DFT results

DFT (r2SCAN) predicts that Zn at the Σ3 (112)[1-10] CTB in BCC Mo (Mo-site substitution, solute areal density 8.22 nm⁻²) has a shortest Zn-Mo distance of 2.65 Å, a shortest Zn-Zn distance of 2.73 Å, a Bader charge of the Zn solute of -0.13 e and an expansion normal to the boundary, relative to the clean one of -0.09 Å.